Simulation summary

When monoclinic double perovskite Sr₂DyTaO₆ is calculated with r2SCANh, the heat of formation is -3.49 eV per atom.